Computed values

non-crystalline Si₃N₄ with 4.3 surface NH₂ and 4.3 surface NH per square nanometer, reaction [C4H7O2]* + MoO2Cl2 → Cl* + [C4H7O2]MoO2Cl at a full inhibitor layer of butanoic acid (bound by nPrCOOH + NH2* → C4H7O2* + NH3; 4.3 per nm²), at a gas pressure of 10 Pa, in a 1.16 nm² simulation cell by transition-state theory on optB88-vdW//r²SCAN+rVV10 (remark: not checked against measurements; a higher saddle may lie on the way; from a constrained structure, not a true saddle; its edge-sharing tetrahedra may be unusually reactive; one patch of a glass that a learned potential made; other bonds change too; the slab has a lower form; the true top may be higher; with estimated vibrations) → log10 of the rate constant of the reaction from the adsorbed state in s⁻¹ (400 °C) -12.2
amorphous SiO₂ surface with an OH density of 4.1 nm⁻², reaction O-H* + Hf(MeCp)2Me(OMe) → O-Hf(MeCp)2(OMe)* + CH4 (Hf(MeCp)2Me(OMe) = methoxo(methyl)bis(methylcyclopentadienyl)hafnium) at a full inhibitor layer of trimethoxy(propyl)silane (bound by Si(nPr)(OMe)3 + H* → SiC5H13O2* + CH4O; 2.8 per nm²), less one molecule per cell,, at a gas pressure of 10 Pa, in a 1.45 nm² simulation cell by transition-state theory on optB88-vdW//r²SCAN+rVV10 (remark: not checked against measurements; an unconfirmed saddle; one patch of a glass that a learned potential made; the slab has a lower form; with estimated vibrations) → log10 of the rate constant of the reaction from the adsorbed state in s⁻¹ (250 °C) 1.8
bare Ru(0001), reaction [C2H3O2]* + Ru(EtCp)(dmpd) → dmpd* + [C2H3O2]Ru(EtCp)* (Ru(EtCp)(dmpd) = (2,4-dimethylpentadienyl)(ethylcyclopentadienyl)ruthenium) at a full inhibitor layer of acetic acid (bound by AcOH → C2H3O2* + ½ H2; 7.6 per nm²), 1.57 nm² cell, gas at 10 Pa by transition-state theory on rev-vdW-DF2//r²SCAN+rVV10 (remark: not checked against measurements; a surface atom is drawn up, over an unknown barrier; from a constrained structure, not a true saddle; its electronic state is in doubt; with estimated vibrations) → log10 of the rate constant of the reaction from the adsorbed state in s⁻¹ (250 °C) -66.6
amorphous Al₂O₃ surface with an OH density of 7.2 nm⁻², reaction Mo(CO)6 → Mo(CO)5* + CO at a full inhibitor layer of 1-octanethiol (bound by OctSH + OH* → C8H17S* + H2O; 4.5 per nm²), less one molecule per cell,, at a gas pressure of 10 Pa, in a 1.11 nm² simulation cell by transition-state theory on ωB97M-V//r²SCAN+rVV10 (remark: not checked against measurements; from a constrained structure, not a true saddle; one patch of a glass that a learned potential made; the slab has a lower form; with estimated vibrations) → log10 of the rate constant of the reaction from the adsorbed state in s⁻¹ (250 °C) -31.2
bare W(110), reaction [C2H5S]* + HfCp(NMe2)3 → NMe2* + [C2H5S]Hf(C5H5)(NMe2)2 (HfCp(NMe2)3 = (cyclopentadienyl)tris(dimethylamido)hafnium) at a full inhibitor layer of diethyl sulfide (bound by Et2S → C2H5S* + C2H5*; 2.7 per nm²), 1.48 nm² cell, gas at 10 Pa by transition-state theory on rev-vdW-DF2//r²SCAN+rVV10 (remark: not checked against measurements; from a constrained structure, not a true saddle; with estimated vibrations) → log10 of the rate constant of the reaction from the adsorbed state in s⁻¹ (250 °C) -17.2
amorphous HfO₂ surface with an OH density of 6.7 nm⁻², reaction O-[C5H13O2Si]* + Hf(NMe2)4 → O-Hf(NMe2)3* + [C5H13O2Si]NMe2* (Hf(NMe2)4 = tetrakis(dimethylamido)hafnium) at a full inhibitor layer of trimethoxy(propyl)silane (bound by Si(nPr)(OMe)3 + H* → SiC5H13O2* + CH4O; 2.5 per nm²), less one molecule per cell,, at a gas pressure of 10 Pa, in a 1.19 nm² simulation cell by transition-state theory on ωB97M-V//r²SCAN+rVV10 (remark: not checked against measurements; from a constrained structure, not a true saddle; one patch of a glass that a learned potential made; the true top may be higher; with estimated vibrations) → log10 of the rate constant of the reaction from the adsorbed state in s⁻¹ (250 °C) -7.1